Computed values

crystal & space group & method & average volume per atom [Å³ per atom] \\
\hline
ScZr8Nb7C16 & P-1 & r2SCAN & 12.2 \\
Ag16Mg7Ga8GeF56 & C2/m & r2SCAN & 13.0 \\
Ag$_{2}$In$_{2}$TeSe$_{3}$ & C2, monoclinic & r2SCAN+rVV10 & 29.0 \\
Bi(N$_{3}$)$_{3}$ & R$\bar{3}$, rhombohedral & r2SCAN+rVV10 & 13.6 \\
Ba$_{4}$Au$_{7}$SbF$_{32}$ & P1, triclinic & r2SCAN & 16.8 \\
DyPtAl & Pnma, orthorhombic & r2SCAN & 19.5 \\
BaSrLuBiO6 & Pc & r2SCAN & 15.0 \\
Hg$_{7}$In$_{32}$WSe$_{24}$ & P1, triclinic & r2SCAN+rVV10 & 28.2 \\
TmZrNi$_{8}$As$_{4}$ & Cmmm, orthorhombic & r2SCAN & 13.4 \\
Na$_{2}$ZrI$_{6}$ & R$\bar{3}$, rhombohedral & r2SCAN+rVV10 & 37.6 \\
TmNiSn & Pnma, orthorhombic & r2SCAN+rVV10 & 19.2 \\
Ti2AlC MAX phase & P63/mmc & r2SCAN & 13.9 \\